HSE06 on r2SCAN geometries run on amorphous InGaZnO4 (cooled at 3 K/ps), O atom (bonded to 1 In, 1 Ga and 1 Zn; 3.21 Å from the defect) at an O vacancy (charge 0; the missing O was bonded to 1 Ga and 2 Zn; nearest metals Zn at 1.5 Å, Ga at 1.7 Å, Zn at 1.9 Å, Zn at 3.2 Å and Zn at 3.5 Å) (remark: such values missed their lab check; a learned potential made the glass) finished: oxygen-17 quadrupolar coupling C_Q = 4.83 MHz